DFT results

YIr3B [Pm-3m] by r2SCAN => electrons per atom (filled shells, Y 4d) 2.1, band centre from the Fermi level (filled shells, Y 4d) -3.34 eV, electrons per atom (filled shells, Ir 5d) 7.9, band centre from the Fermi level (filled shells, Ir 5d) -3.23 eV, electrons per atom (filled shells, B 2p) 2.6, band centre from the Fermi level (filled shells, B 2p) -5.63 eV
Ca2SnSbN [P4/mmm] by r2SCAN => electrons per atom (filled shells, Sb 5p) 4.3, band centre from the Fermi level (filled shells, Sb 5p) -2.72 eV, electrons per atom (filled shells, N 2p) 4.5, band centre from the Fermi level (filled shells, N 2p) -3.12 eV
La2AlSn2 [Immm] by r2SCAN => electrons per atom (filled shells, La 5d) 2.1, band centre from the Fermi level (filled shells, La 5d) -1.66 eV, electrons per atom (filled shells, La 4f) 0.1, band centre from the Fermi level (filled shells, La 4f) -1.33 eV, electrons per atom (filled shells, Al 3p) 2.1, band centre from the Fermi level (filled shells, Al 3p) -2.62 eV
CrNiRuRh [Pmmm] by r2SCAN => electrons per atom (filled shells, Cr 3d) 4.9, band centre from the Fermi level (filled shells, Cr 3d) -2.52 eV, electrons per atom (filled shells, Ni 3d) 8.7, band centre from the Fermi level (filled shells, Ni 3d) -2.34 eV, electrons per atom (filled shells, Ru 4d) 7.2, band centre from the Fermi level (filled shells, Ru 4d) -3.19 eV
C5H9NO2PbS [P21] by r²SCAN+rVV10 => electrons per atom (filled shells, N 2p) 3.9, band centre from the valence band top (filled shells, N 2p) -5.62 eV, electrons per atom (filled shells, H 1s) 0.6, band centre from the valence band top (filled shells, H 1s) -5.35 eV, electrons per atom (filled shells, Pb 6s) 1.9, band centre from the valence band top (filled shells, Pb 6s) -6.29 eV
SrAuZn [C2/m] by r2SCAN => electrons per atom (filled shells, Au 5d) 9.8, band centre from the Fermi level (filled shells, Au 5d) -4.70 eV, electrons per atom (filled shells, Zn 3d) 10, band centre from the Fermi level (filled shells, Zn 3d) -7.48 eV
SrHgTc2O8 [P-3m1] by r²SCAN+rVV10 => electrons per atom (filled shells, Hg 5d) 10, band centre from the valence band top (filled shells, Hg 5d) -4.01 eV, electrons per atom (filled shells, Tc 4d) 4.2, band centre from the valence band top (filled shells, Tc 4d) -5.82 eV, electrons per atom (filled shells, O 2p) 4.7, band centre from the valence band top (filled shells, O 2p) -3.47 eV
LiZnF3 [R3c] by r2SCAN => electrons per atom (filled shells, Zn 3d) 10, band centre from the valence band top (filled shells, Zn 3d) -2.88 eV, electrons per atom (filled shells, F 2p) 5.8, band centre from the valence band top (filled shells, F 2p) -2.61 eV
EuIrAl4Si2 [P4/mmm] by r2SCAN => electrons per atom (filled shells, Al 3p) 2.0, band centre from the Fermi level (filled shells, Al 3p) -4.27 eV, electrons per atom (filled shells, Si 3p) 3.0, band centre from the Fermi level (filled shells, Si 3p) -3.71 eV
Pd2As2O7 [C2/c] by r2SCAN => electrons per atom (filled shells, O 2p) 4.9, band centre from the valence band top (filled shells, O 2p) -4.29 eV
K3Y2US6 [C2/m] by r²SCAN+rVV10 => electrons per atom (filled shells, S 3p) 4.9, band centre from the valence band top (filled shells, S 3p) -3.86 eV
RbLiPuTe3 [Cmcm] by r²SCAN+rVV10 => electrons per atom (filled shells, Rb 4p) 6.0, band centre from the valence band top (filled shells, Rb 4p) -10.80 eV, electrons per atom (filled shells, Pu 6d) 2.5, electrons per atom (filled shells, Pu 5f) 5.2, band centre from the valence band top (filled shells, Pu 5f) -1.36 eV, electrons per atom (filled shells, Te 5s) 1.7
VPd6Hg [P4/mmm] by r2SCAN => electrons per atom (filled shells, V 3d) 3.7, band centre from the Fermi level (filled shells, V 3d) -2.19 eV, electrons per atom (filled shells, Pd 4d) 9.3, band centre from the Fermi level (filled shells, Pd 4d) -2.70 eV, electrons per atom (filled shells, Hg 5d) 9.9, band centre from the Fermi level (filled shells, Hg 5d) -7.41 eV
TaNiPd2 [I4/mmm] by r2SCAN => electrons per atom (filled shells, Ta 5d) 3.8, band centre from the Fermi level (filled shells, Ta 5d) -3.20 eV, electrons per atom (filled shells, Ni 3d) 8.9, band centre from the Fermi level (filled shells, Ni 3d) -1.71 eV, electrons per atom (filled shells, Pd 4d) 9.2, band centre from the Fermi level (filled shells, Pd 4d) -3.88 eV
Mg2ZrCu9 [R-3m] by r2SCAN => electrons per atom (filled shells, Zr 4d) 3.2, band centre from the Fermi level (filled shells, Zr 4d) -2.34 eV, electrons per atom (filled shells, Cu 3d) 9.8, band centre from the Fermi level (filled shells, Cu 3d) -3.25 eV
TaNb3Ga2C2 [P3m1] by r2SCAN => electrons per atom (filled shells, Ga 4p) 2.1, band centre from the Fermi level (filled shells, Ga 4p) -3.13 eV, electrons per atom (filled shells, C 2p) 3.2, band centre from the Fermi level (filled shells, C 2p) -4.92 eV
NbS2 [P-6m2] by r²SCAN+rVV10 => electrons per atom (filled shells, Nb 4d) 4.0, electrons per atom (filled shells, S 3p) 4.4, band centre from the valence band top (filled shells, S 3p) -3.00 eV
La2CoAl8 [P4/mmm] by r2SCAN => electrons per atom (filled shells, Al 3p) 2.0, band centre from the Fermi level (filled shells, Al 3p) -2.99 eV
MnPtCr2O8 [Cmmm] by r²SCAN+U => electrons per atom (filled shells, Mn 3d) 4.8, band centre from the Fermi level (filled shells, Mn 3d) -4.66 eV, electrons per atom (filled shells, Pt 5d) 7.4, band centre from the Fermi level (filled shells, Pt 5d) -4.69 eV, electrons per atom (filled shells, Cr 3d) 4.0, band centre from the Fermi level (filled shells, Cr 3d) -3.19 eV
CoPd3Ge4 [Pm] by r2SCAN => electrons per atom (filled shells, Ge 4p) 2.7, band centre from the Fermi level (filled shells, Ge 4p) -3.90 eV
SrLaReN4 [P21/m] by r2SCAN => electrons per atom (filled shells, La 5d) 1.4, band centre from the valence band top (filled shells, La 5d) -2.21 eV, electrons per atom (filled shells, La 4f) 0.2, band centre from the valence band top (filled shells, La 4f) -1.17 eV, electrons per atom (filled shells, Re 5d) 4.2, band centre from the valence band top (filled shells, Re 5d) -3.92 eV
Ca2Cu3Ga5 [Ibam] by r2SCAN => electrons per atom (filled shells, Cu 3d) 9.7, band centre from the Fermi level (filled shells, Cu 3d) -3.36 eV, electrons per atom (filled shells, Ga 4s) 1.3, band centre from the Fermi level (filled shells, Ga 4s) -6.34 eV, electrons per atom (filled shells, Ga 4p) 2.6, band centre from the Fermi level (filled shells, Ga 4p) -2.90 eV
Fe13O14 [R-3] by r²SCAN+U => electrons per atom (filled shells, Fe 3d) 6.1, band centre from the Fermi level (filled shells, Fe 3d) -4.27 eV, electrons per atom (filled shells, O 2p) 5.3, band centre from the Fermi level (filled shells, O 2p) -4.50 eV
LaYSc2 [Fm-3m] by r2SCAN => electrons per atom (filled shells, Sc 3d) 1.6, band centre from the Fermi level (filled shells, Sc 3d) -0.83 eV
Eu2ScMoO6 [P21/c] by r²SCAN+U => electrons per atom (filled shells, Mo 4d) 3.7, band centre from the Fermi level (filled shells, Mo 4d) -4.54 eV, electrons per atom (filled shells, O 2p) 4.9, band centre from the Fermi level (filled shells, O 2p) -4.25 eV
K4Rh3IrO8 [R-3m] by r2SCAN => electrons per atom (filled shells, K 3p) 5.9, band centre from the valence band top (filled shells, K 3p) -14.12 eV, electrons per atom (filled shells, Rh 4d) 7.4, band centre from the valence band top (filled shells, Rh 4d) -2.44 eV, electrons per atom (filled shells, Ir 5d) 7.1, band centre from the valence band top (filled shells, Ir 5d) -2.24 eV
V2O2(AsO4) [P212121] by r²SCAN+U => electrons per atom (filled shells, O 2p) 4.9, band centre from the valence band top (filled shells, O 2p) -4.49 eV
Sr2MgNi2 [Immm] by r2SCAN => electrons per atom (filled shells, Ni 3d) 9.1, band centre from the Fermi level (filled shells, Ni 3d) -1.40 eV
Ba2Pd4AgGe3 [P-4m2] by r2SCAN => electrons per atom (filled shells, Ba 5p) 6.0, band centre from the Fermi level (filled shells, Ba 5p) -13.32 eV, electrons per atom (filled shells, Pd 4d) 9.4, band centre from the Fermi level (filled shells, Pd 4d) -3.13 eV, electrons per atom (filled shells, Ag 4d) 9.9, band centre from the Fermi level (filled shells, Ag 4d) -4.79 eV
Ba2NbOS3 [Immm] by r2SCAN => electrons per atom (filled shells, Ba 5p) 6.0, band centre from the Fermi level (filled shells, Ba 5p) -13.20 eV, electrons per atom (filled shells, Nb 4d) 3.2, band centre from the Fermi level (filled shells, Nb 4d) -3.82 eV, electrons per atom (filled shells, O 2p) 4.9, band centre from the Fermi level (filled shells, O 2p) -4.75 eV
CoSi64 [P-43m] by r2SCAN => electrons per atom (filled shells, Co 3d) 8.1, band centre from the Fermi level (filled shells, Co 3d) -2.15 eV, electrons per atom (filled shells, Si 3p) 2.8, band centre from the Fermi level (filled shells, Si 3p) -4.34 eV
Ti6FeS2 [P-62m] by r2SCAN => electrons per atom (filled shells, Ti 3d) 3.0, band centre from the Fermi level (filled shells, Ti 3d) -1.64 eV, electrons per atom (filled shells, Fe 3d) 6.9, band centre from the Fermi level (filled shells, Fe 3d) -2.12 eV, electrons per atom (filled shells, S 3p) 4.6, band centre from the Fermi level (filled shells, S 3p) -6.11 eV